First-principles data

hybrid DFT (HSE06) run on Mg2VO4 (Fd-3m, no. 227), Si_Mg, substituted fraction x = 1/8 finished: mean density of states in a window of roughly ±0.4 eV centred on E_F = 0.000 states/eV per atom, cell spin magnetic moment = 6 μ_B, maximum local spin moment = 1.578 μ_B
BEEF-vdW run on WMoRu5Co (Amm2, no. 38), Pd_Co, substituted fraction x = 1/4 finished: mean density of states in a window of roughly ±0.4 eV centred on E_F = 0.878 states/eV per atom
v2-sregTM run on CaMg2Au2 (I4/mmm), Sr substituting for Ca, 1 in 5 finished: mean density of states in a window of roughly ±0.4 eV centred on E_F = 0.445 states/eV per atom
HISS run on Ir3Rh (P4/mmm, no. 123), neutral V_Ir (next to 12 Ir), 32-atom supercell finished: mean density of states in a window of roughly ±0.4 eV centred on E_F = 0.704 states/eV per atom
LDA+U run on nickel aluminate (NiAl2O4) (I41/amd, no. 141), Ta_Ni, substituted fraction x = 1/4 finished: mean density of states in a window of roughly ±0.4 eV centred on E_F = 0.188 states/eV per atom, spin polarisation in the vicinity of the Fermi level = -57.68 %, cell spin magnetic moment = 3.001 μ_B, maximum local spin moment = 1.387 μ_B
HSE12s run on Zn2Ag3 (C2/m, no. 12) (remark: doubtful: the k-mesh, or the interpolation on it, may be too coarse) finished: mean density of states in a window of roughly ±0.4 eV centred on E_F = 0.225 states/eV per atom
hybrid DFT (HSE06) run on Ag5ZnP (P4/mmm) finished: mean density of states in a window of roughly ±0.4 eV centred on E_F = 0.235 states/eV per atom
DFT (r2SCAN) run on Ir2CoNi (I4/mmm), Zn substituting for Ni, 1 in 8 finished: mean density of states in a window of roughly ±0.4 eV centred on E_F = 0.999 states/eV per atom, spin polarisation in the vicinity of the Fermi level = 3.74 %, maximum local spin moment = 2.250 μ_B
rVV10 run on 1T-vanadium disulfide (P-3m1, no. 164), Pb_V, substituted fraction x = 1/9 finished: mean density of states in a window of roughly ±0.4 eV centred on E_F = 0.635 states/eV per atom, cell spin magnetic moment = 0.000 μ_B, maximum local spin moment = 0.000 μ_B
DFT (PBEsol) run on Hg2NiTeO6 (R-3, no. 148), Cd_Hg, substituted fraction x = 1/8 (remark: not the ground state) finished: mean density of states in a window of roughly ±0.4 eV centred on E_F = 0.273 states/eV per atom, spin polarisation in the vicinity of the Fermi level = -58.26 %, cell spin magnetic moment = 8.031 μ_B, maximum local spin moment = 1.552 μ_B
DFT (r2SCAN) run on Fe7GaN2 (Fm-3m, no. 225) finished: mean density of states in a window of roughly ±0.4 eV centred on E_F = 0.691 states/eV per atom, spin polarisation in the vicinity of the Fermi level = -66.20 %, maximum local spin moment = 3.088 μ_B
DFT (PBEsol) run on CsRbCd2Sb2 (P4mm), In substituting for Cd, 1 in 8 finished: mean density of states in a window of roughly ±0.4 eV centred on E_F = 0.101 states/eV per atom
hybrid DFT (HSE06) run on Ta2Si (I4/mcm), Ni substituting for Ta, 1 in 16 finished: mean density of states in a window of roughly ±0.4 eV centred on E_F = 0.415 states/eV per atom
DFT-LDA run on NbMoS2Se2 (Imm2, no. 44) finished: mean density of states in a window of roughly ±0.4 eV centred on E_F = 0.383 states/eV per atom
DFT (r2SCAN) run on MoNiAu2 (P4mm), neutral Ni-on-Au antisite (next to 8 Au and 4 Ni), 32-atom cell finished: mean density of states in a window of roughly ±0.4 eV centred on E_F = 0.710 states/eV per atom
DFT (PBEsol) run on NbFeB4 (P6/mmm, no. 191), neutral V_Nb, 24-atom supercell finished: mean density of states in a window of roughly ±0.4 eV centred on E_F = 0.517 states/eV per atom
rev-vdW-DF2 run on YTa7Se4 (Imm2, no. 44), well-separated dopants finished: mean density of states in a window of roughly ±0.4 eV centred on E_F = 0.504 states/eV per atom
BEEF-vdW run on V2Ir3Al (P4/mmm), Ge substituting for Al, 1 in 4 finished: mean density of states in a window of roughly ±0.4 eV centred on E_F = 0.804 states/eV per atom
DFT (PBEsol) run on MoIr3 (P63/mmc, no. 194), Ni_Ir, substituted fraction x = 1/18 finished: mean density of states in a window of roughly ±0.4 eV centred on E_F = 0.661 states/eV per atom
DFT (r2SCAN) run on HfZrMoRh (F-43m, no. 216), Ni_Rh, substituted fraction x = 1/8 finished: mean density of states in a window of roughly ±0.4 eV centred on E_F = 0.770 states/eV per atom
DFT (PBEsol) run on Al4Zr2C5 (R-3m, no. 166) finished: mean density of states in a window of roughly ±0.4 eV centred on E_F = 0.174 states/eV per atom
DFT (PBEsol) run on Sc9ZrAl2 (P4/mmm) finished: mean density of states in a window of roughly ±0.4 eV centred on E_F = 1.282 states/eV per atom
r2SCAN+rVV10 run on W3CoB3 (Cmcm, no. 63), neutral B_i, 42-atom supercell finished: mean density of states in a window of roughly ±0.4 eV centred on E_F = 0.365 states/eV per atom
hybrid DFT (HSE06) run on BaSn2Ge2 (I4/mmm), neutral Ge-on-Sn antisite, 25-atom cell finished: mean density of states in a window of roughly ±0.4 eV centred on E_F = 0.332 states/eV per atom
DFT (PBEsol) run on HfZrCoSi2 (C2/m), neutral C interstitial, 30-atom cell finished: mean density of states in a window of roughly ±0.4 eV centred on E_F = 0.554 states/eV per atom
HSEsol run on Sc4SiAsS2 (P2/m) finished: mean density of states in a window of roughly ±0.4 eV centred on E_F = 0.220 states/eV per atom
DFT (PBEsol) run on TaMnB4 (P6/mmm, no. 191) finished: mean density of states in a window of roughly ±0.4 eV centred on E_F = 0.294 states/eV per atom, maximum local spin moment = 1.971 μ_B
hybrid DFT (HSE06) run on Y3Rh9Sn3Si2 (P-62m, no. 189), neutral V_Si, 34-atom supercell finished: mean density of states in a window of roughly ±0.4 eV centred on E_F = 0.291 states/eV per atom
hybrid DFT (HSE06) run on CaPdIn (P31m), Li substituting for Pd (next to 3 Ca and 6 In), 1 in 9 finished: mean density of states in a window of roughly ±0.4 eV centred on E_F = 0.399 states/eV per atom
DFT (r2SCAN) run on WPt3CuAg (I4/mmm, no. 139) finished: mean density of states in a window of roughly ±0.4 eV centred on E_F = 0.595 states/eV per atom, mixing energy relative to WPt3Cu2 and WPt3Ag2 in the P4/mmm structure = 34.78 meV per atom
DFT-LDA run on La2Zn3AlGe4 (C222), Si substituting for Ge (site 1 of 3), 1 in 12 finished: mean density of states in a window of roughly ±0.4 eV centred on E_F = 0.422 states/eV per atom
optB88-vdW run on MnP-type tungsten phosphide, Cd_W, substituted fraction x = 1/16 finished: mean density of states in a window of roughly ±0.4 eV centred on E_F = 0.474 states/eV per atom